Calculated properties

Q: What does r2SCAN+rVV10 give for the Ruddlesden-Popper form of Ba2ZrO4 ((001) film at 0% biaxial strain, space group I4/mmm) (remark: not checked against measurements; functionals give different space groups)?
A: The O weight at the valence band maximum (VBM) is 0.93, the Ba weight at the valence band maximum (VBM) is 0.05, the zirconium character of the conduction-band-edge states is 0.90 and the barium character of the conduction-band-edge states is 0.07.

Q: What does r2SCAN+rVV10 give for a periodic stack of TiO2 and SiO2 (001) layers sharing one rutile lattice (2 and 1 cation planes in turn, stress-free, space group P21/c) (remark: not checked against measurements)?
A: The O weight at the valence band maximum (VBM) is 0.98, the titanium character of the conduction-band-edge states is 0.88, the oxygen character of the conduction-band-edge states is 0.07 and the silicon character of the conduction-band-edge states is 0.05.

Task: estimate the r2SCAN+rVV10 result for TiO2 in its anatase form ((001) film clamped to the lattice of SrVO3, space group I41/amd) (remark: not checked against measurements).
Answer: O weight at the valence band maximum (VBM) 0.97 and titanium character of the conduction-band-edge states 0.98

Q: What does r2SCAN+rVV10 give for PbTiO3 with the perovskite structure ((001) film at -1% biaxial strain, space group P4mm) (remark: not checked against measurements; functionals give different space groups)?
A: The O weight at the valence band maximum (VBM) is 0.66, the Pb weight at the valence band maximum (VBM) is 0.33 and the titanium character of the conduction-band-edge states is 0.98.